## interstitial O near the interface of SiO2 on Si(001), 0.4 Å into the Si from interface 1, bonded to 2 Si at charge +2, bonded to 2 Si at charge -2
HSE results
remark: one site in one model; one charge is only metastable; includes a wider rearrangement of the stack; its rebonding leaves an atom further out short of a bond; this method missed its lab check
vertical charge transition level above the Si VBM (charge -1 → -2): 1.51 eV
reorganisation energy released in charge state -2 after vertical charge transition from -1: 0.22 eV
offset ΔQ of the potential energy minima in the configuration coordinate diagram, -1/-2: 2.4 amu^½ Å